Calculated properties

- Sb₄GaP₄As (space group Imm2, No. 44), same cell size and shape as In₄GaP₄As: HSE12s calculated bandgap energy 0.00 eV
- In₃Ga₂P₂Sb₃ (space group R3m, No. 160), under uniaxial strain of -0.5% in the [0001] direction: r2SCAN min. optical phonon freq. at Γ (imag. as negative) 29.01 cm^-1